Computed values

Crystal & System & Theory & Remark & Result \\
\hline
SnHgSe2 & sheet, two layers, parallel, Se over a hollow & rVV10 & doubtful: the gap is so narrow that the bands may be crossed or inverted & calculated smallest direct gap 0.237 eV \\
MgO6Si2Sn & 2D sheet & MS1 & - & calculated smallest direct gap 4.189 eV \\
PbAt2 & sheet, two layers, parallel, At over Pb & rev-vdW-DF2 & - & calculated smallest direct gap 2.011 eV \\
GaAlSeS & sheet, two layers, turned 180°, Se over Se & HSE06+D3 & - & calculated smallest direct gap 2.944 eV; binding energy of the two layers 0.188 J/m² \\
silicon monophosphide & 2D sheet, bilayer, parallel stacking, P over P & HSEsol & - & calculated smallest direct gap 2.710 eV \\
SSb2Se2 & 2D sheet, two monolayers in the same orientation, selenium above sulfur & r2SCAN+D3(BJ) & - & calculated smallest direct gap 0.512 eV \\
CaIMgSb & 2D sheet & HSEsol & - & calculated smallest direct gap 2.743 eV \\
H2S2Sr & 2D sheet, two monolayers in the same orientation, hydrogen above strontium & HSE12s & - & calculated smallest direct gap 4.863 eV \\
Ge2SeTe & sheet & HSE06 & - & calculated smallest direct gap 1.662 eV \\
At2Sn & 2D sheet & LDA+SOC & - & calculated smallest direct gap 1.357 eV \\
silicon(IV) sulfide & 2D sheet, bilayer, 180° twist, S on top of S & MS1 & - & calculated smallest direct gap 2.589 eV \\
scandium sesquiselenide & 2D sheet, bilayer, parallel stacking, Se over Se & HSE06+D3 & - & calculated smallest direct gap 2.861 eV; binding energy of the two layers 0.174 J/m² \\
Te2Se & sheet & HSE12s & - & calculated smallest direct gap 1.444 eV \\
germanium monophosphide & 2D sheet, two monolayers in the same orientation, phosphorus above germanium & HSE06+D3 & - & calculated smallest direct gap 2.531 eV; binding energy of the two layers 0.213 J/m² \\
lutetium oxide bromide & 2D sheet, two monolayers in the same orientation, bromine above lutetium & LDA & - & calculated smallest direct gap 3.775 eV \\
ZrSeHI & sheet, two layers, turned 180°, Se over I & HSEsol & - & calculated smallest direct gap 0.963 eV \\
PbSeTeZn & 2D sheet, bilayer, one layer rotated by 180°, Se at the hollow site & LDA (VWN) & - & calculated smallest direct gap 1.051 eV \\
Bi2Pb2S5 & 2D sheet, two monolayers in the same orientation, sulfur above bismuth & sX-LDA & - & calculated smallest direct gap 1.047 eV \\
As2STe2 & 2D sheet, two monolayers in the same orientation, tellurium above sulfur & r2SCAN+rVV10 & - & calculated smallest direct gap 1.030 eV \\
boron monoselenide & 2D sheet & rVV10 & - & calculated smallest direct gap 3.224 eV \\
zinc tin trioxide & 2D sheet & HSE06+D3(BJ) & - & calculated smallest direct gap 0.302 eV \\